Computed values

[SevenNet-0 (machine-learned potential)] Ga2 N4 Sc1 Y1 [Cm]: lowest optical phonon at the zone centre (negative if imaginary) = -110.9 cm⁻¹
[PET-OMAD-S (machine-learned potential)] Cd3GaN [Pm-3m], on the lattice of Zn3GaN: lowest optical phonon at the zone centre (negative if imaginary) = -36.16 cm⁻¹
[MACE-MPA-0+D3(BJ) (machine-learned potential)] In3GaSe3S [P3m1]: lowest optical phonon at the zone centre (negative if imaginary) = 22.94 cm⁻¹
[EAM (force field)] Co6 Fe5 Pt1 [Pmmm]: lowest optical phonon at the zone centre (negative if imaginary) = 95.60 cm⁻¹